Computed values

- Cu6InGa (Pmm2): DFT-r2SCAN elastic constant (C44) 42.9 GPa, elastic constant (C55) 40.8 GPa, elastic constant (C66) 56.0 GPa
- Mg3Rh2Ga4 (C2/m): DFT-r2SCAN elastic constant (C44) 62.1 GPa, elastic constant (C55) 55.1 GPa, elastic constant (C66) 34.1 GPa, elastic constant (C15) 11.2 GPa, elastic constant (C25) 10.2 GPa, elastic constant (C35) -13.8 GPa
- CaAu(SeO3)2 (C2/c): DFT-r2SCAN elastic constant (C11) 55.0 GPa, elastic constant (C12) 28.8 GPa, elastic constant (C13) 30.5 GPa, elastic constant (C22) 114 GPa, elastic constant (C23) 64.1 GPa, elastic constant (C33) 98.7 GPa
- KAu3Sn3 (Pmmn): DFT-r2SCAN elastic constant (C11) 96.0 GPa, elastic constant (C12) 55.4 GPa, elastic constant (C13) 47.0 GPa, elastic constant (C22) 69.9 GPa, elastic constant (C23) 41.5 GPa, elastic constant (C33) 97.5 GPa
- Ba2YFeO5 (P21/c): r2SCAN+U elastic constant (C46) 1.1 GPa
- V2W (Fd-3m): DFT-r2SCAN elastic constant (C11) 392 GPa, elastic constant (C12) 177 GPa, elastic constant (C44) 97.3 GPa
- BaLaAuSe2S (Cmcm): r2SCAN+rVV10 elastic constant (C44) 24.0 GPa, elastic constant (C55) 27.6 GPa, elastic constant (C66) 36.9 GPa
- MgHfPd6 (P4/mmm): DFT-r2SCAN elastic constant (C11) 206 GPa, elastic constant (C12) 141 GPa, elastic constant (C13) 140 GPa, elastic constant (C33) 200 GPa, elastic constant (C44) 91.3 GPa, elastic constant (C66) 91.1 GPa
- CaPt2B (P6222): DFT-r2SCAN elastic constant (C11) 199 GPa, elastic constant (C12) 101 GPa, elastic constant (C13) 126 GPa, elastic constant (C33) 204 GPa, elastic constant (C44) 46.8 GPa
- Ti4Ag3 (I4/mmm): DFT-r2SCAN elastic constant (C11) 202 GPa, elastic constant (C12) 45.8 GPa, elastic constant (C13) 101 GPa, elastic constant (C33) 147 GPa, elastic constant (C44) 66.8 GPa, elastic constant (C66) 24.1 GPa
- CoPt2 (I4/mmm): DFT-r2SCAN elastic constant (C11) 457 GPa, elastic constant (C12) 112 GPa, elastic constant (C13) 176 GPa, elastic constant (C33) 324 GPa, elastic constant (C44) 105 GPa, elastic constant (C66) 58.2 GPa
- Bi2CuF12 (P-1): r2SCAN+rVV10 elastic constant (C24) 5.8 GPa, elastic constant (C25) 2.8 GPa, elastic constant (C26) 7.5 GPa, elastic constant (C34) 0.1 GPa, elastic constant (C35) -3.1 GPa, elastic constant (C36) 2.5 GPa
- HoV6Sn6 (P6/mmm): DFT-r2SCAN elastic constant (C11) 254 GPa, elastic constant (C12) 75.1 GPa, elastic constant (C13) 59.9 GPa, elastic constant (C33) 268 GPa, elastic constant (C44) 80.2 GPa
- Sr3MnSb2O9 (P-3m1): r2SCAN+U elastic constant (C11) 249 GPa, elastic constant (C12) 95.6 GPa, elastic constant (C13) 91.8 GPa, elastic constant (C33) 264 GPa, elastic constant (C44) 69.4 GPa, elastic constant (C14) 1.8 GPa
- Mg2ZnWN4 (I-42m): DFT-r2SCAN elastic constant (C11) 196 GPa, elastic constant (C12) 112 GPa, elastic constant (C13) 113 GPa, elastic constant (C33) 207 GPa, elastic constant (C44) 86.0 GPa, elastic constant (C66) 91.0 GPa
- KCd(OCN)3 (Pnma): DFT-r2SCAN elastic constant (C11) 38.9 GPa, elastic constant (C12) 21.1 GPa, elastic constant (C13) 25.2 GPa, elastic constant (C22) 42.7 GPa, elastic constant (C23) 15.8 GPa, elastic constant (C33) 42.9 GPa